DFT results

compound & space group & system & functional & remark & result \\
\hline
MoSeTe & - & sheet & DFT-PBE & - & valence band maximum below the vacuum level 5.03 eV \\
TiNb2TaSi4 & Pmm2 & - & DFT-PBEsol & - & V/N 15.3 Å³ per atom \\
Ti4LaCa2LiO12 & #139 & - & DFT (LDA) & doubtful & mh* (harmonic average over directions) 2.116 m₀ \\
ZrSiO4 & #3 & - & BLYP & - & calculated Eg (direct) 4.773 eV \\
Ga2In2SeTe3 & #42 & - & PET-OMAD-S+D3(BJ) (machine-learned potential) & - & enthalpy of formation -0.29 eV per atom \\
Na2SiO3 & #36 & - & DFT-PBE & - & conduction-band effective mass 0.47 m₀ \\
cubic Hf3N4 & #220 & (111) plane strained biaxially by +2%, remaining dimensions unchanged & DFT-PBE & - & mean NN distance 2.188 Å; minimum distance from N to its nearest neighbors 2.185 Å; largest N–ligand distance in the first coordination shell 2.703 Å \\
SnSiO4 & P63 & - & MACE-MPA-0 (machine-learned potential) & - & V/N 19.8 Å³ per atom \\
KLaHfTiO6 & F-43m & at 6 GPa & DFT-r2SCAN & - & V/N 12.4 Å³ per atom \\
NiTi2 & Fm-3m & - & TPSS & - & density of states within about 0.2 eV of the Fermi energy 1.808 states/eV per atom \\
TiSnNbS6 & Cm & - & DFT-r2SCAN & doubtful & density of states within about 0.2 eV of the Fermi energy 0.285 states/eV per atom \\
WMo3SeTe7 & Pm & - & PBE+D3(BJ) & - & unit-cell edge length a 6.238 Å; b 3.447 Å; c 13.31 Å; density ρ 8.387 g cm⁻³; mean NN distance 2.708 Å; lattice angle β of the conventional cell 92.54 ° \\